gas-phase dissociative electron attachment e⁻ + Mo(NtBu)2Cl → Mo(NtBu)Cl + NtBu⁻ | r²SCAN-D4//ωB97X-D3(BJ) (remark: not checked against measurements) | thermodynamic threshold energy at 0 K 4.13 eV
gas-phase dissociative electron attachment e⁻ + Si(tBu)F2 → Si(tBu)F⁻ + F | ωB97M-V//ωB97X-D3(BJ) (remark: not checked against measurements) | thermodynamic threshold energy at 0 K 4.62 eV
gas-phase dissociative ionization e⁻ + V(O)Me3 → VMe3 + O⁺ + 2 e⁻ | r²SCAN-D4//ωB97X-D3(BJ) (remark: not checked against measurements) | thermodynamic threshold energy at 0 K 20.82 eV
gas-phase dissociative ionization e⁻ + HfCl(OMe)2 → Hf(OMe)2 + Cl⁺ + 2 e⁻ | B2GP-PLYP-D3(BJ)//ωB97X-D3(BJ) (remark: not checked against measurements) | thermodynamic threshold energy at 0 K 17.96 eV
gas-phase dissociative ionization e⁻ + ZnEt2(OMe2) → ZnEt(OMe2) + C2H5⁺ + 2 e⁻ | r²SCAN-D4//ωB97X-D3(BJ) (remark: not checked against measurements) | thermodynamic threshold energy at 0 K 10.92 eV
reaction Zr(OH)₂(g) + e⁻ → Zr(OH)⁺(g) + OH(g) + 2e⁻ | ωB97M-V//ωB97X-D3(BJ) (remark: not checked against measurements; a ground state's spin is unsure) | thermodynamic threshold energy at 0 K 11.53 eV
the gas-phase dissociative electron attachment e⁻ + SnBrI2 → SnI2 + Br⁻ | CCSD(T)//ωB97X-D3(BJ) (remark: not checked against measurements) | thermodynamic threshold energy at 0 K -1.72 eV
reaction SiCl₂(CO)(g) + e⁻ → SiCl₂⁺(g) + CO(g) + 2e⁻ | B2GP-PLYP-D3(BJ)//ωB97X-D3(BJ) (remark: not checked against measurements) | thermodynamic threshold energy at 0 K 9.57 eV
gas-phase dissociative ionization e⁻ + La(OMe)3 → La(OMe)2 + OCH3⁺ (rearranged) + 2 e⁻ | r²SCAN-D4//ωB97X-D3(BJ) (remark: not checked against measurements) | thermodynamic threshold energy at 0 K 11.81 eV
the gas-phase ion-pair formation e⁻ + HONO → NO⁺ + OH⁻ + e⁻, parent molecule: nitrous acid | CCSD(T)//ωB97X-D3(BJ) (remark: not checked against measurements) | thermodynamic threshold energy at 0 K 9.44 eV
gas-phase dissociative electron attachment e⁻ + Si2H5(NiPr2) → SiH3SiH2N(CH(CH3)2)CHCH3⁻ (rearranged) + CH3, parent molecule: (diisopropylamino)disilane | r²SCAN-D4//ωB97X-D3(BJ) (remark: not checked against measurements) | thermodynamic threshold energy at 0 K 1.94 eV
the gas-phase ion-pair formation e⁻ + PhNO2 → Ph⁺ + NO2⁻ + e⁻, parent molecule: nitrobenzene | r²SCAN-D4//ωB97X-D3(BJ) (remark: not checked against measurements) | thermodynamic threshold energy at 0 K 9.17 eV
gas-phase ion-pair formation e⁻ + ZrCl(OMe)3 → Zr(OMe)3⁺ + Cl⁻ + e⁻ | ωB97M-V//ωB97X-D3(BJ) (remark: not checked against measurements) | thermodynamic threshold energy at 0 K 7.49 eV
the gas-phase ion-pair formation e⁻ + MnOBr → MnO⁺ + Br⁻ + e⁻ | r²SCAN-D4//ωB97X-D3(BJ) (remark: not checked against measurements) | thermodynamic threshold energy at 0 K 8.58 eV
the gas-phase dissociative ionization e⁻ + C3H6 → CH3CHCH⁺ (rearranged) + H + 2 e⁻, parent molecule: propene | B2GP-PLYP-D3(BJ)//ωB97X-D3(BJ) (remark: this method's mean absolute error is over its lab check's limit) | thermodynamic threshold energy at 0 K 11.96 eV
the gas-phase dissociative electron attachment e⁻ + Ga(NCO) → Ga⁻ + NCO | CCSD(T)//ωB97X-D3(BJ) (remark: not checked against measurements; an atom's spin-orbit lowering may be too small) | thermodynamic threshold energy at 0 K 4.40 eV
gas-phase DEA pathway from WCl(OH) to the fragment anion OH⁻ and its neutral counterpart WCl | B2GP-PLYP-D3(BJ)//ωB97X-D3(BJ) (remark: not checked against measurements; a ground state's spin is unsure) | thermodynamic threshold energy at 0 K 3.53 eV
gas-phase dissociative electron attachment e⁻ + BH(NEtMe) → BH + NEtMe⁻ | CCSD(T)//ωB97X-D3(BJ) (remark: not checked against measurements) | thermodynamic threshold energy at 0 K 3.89 eV
gas-phase dissociative ionization e⁻ + BH(NEtMe) → B(NEtMe)⁺ + H + 2 e⁻ | r²SCAN-D4//ωB97X-D3(BJ) (remark: not checked against measurements) | thermodynamic threshold energy at 0 K 10.88 eV
gas-phase dissociative electron attachment e⁻ + MoMe2 → MoMe + CH3⁻ | r²SCAN-D4//ωB97X-D3(BJ) (remark: not checked against measurements) | thermodynamic threshold energy at 0 K 2.33 eV
the gas-phase dissociative ionization e⁻ + WEtCl5 → WCl5 + C2H5⁺ + 2 e⁻ | r²SCAN-D4//ωB97X-D3(BJ) (remark: not checked against measurements) | thermodynamic threshold energy at 0 K 9.21 eV
gas-phase dissociative electron attachment e⁻ + SnCl3(SMe) → SnCl3 + SMe⁻ | B2GP-PLYP-D3(BJ)//ωB97X-D3(BJ) (remark: not checked against measurements) | thermodynamic threshold energy at 0 K 1.02 eV
gas-phase electron–C₂H₃ collision process yielding the C₂H₂⁺ fragment ion, a neutral H atom and 2 free electrons, parent molecule: vinyl radical | B2GP-PLYP-D3(BJ)//ωB97X-D3(BJ) (remark: not checked against measurements) | thermodynamic threshold energy at 0 K 12.70 eV
gas-phase dissociative ionization e⁻ + GaMe(iBu) → Ga(iBu) + CH3⁺ + 2 e⁻ | r²SCAN-D4//ωB97X-D3(BJ) (remark: not checked against measurements) | thermodynamic threshold energy at 0 K 11.67 eV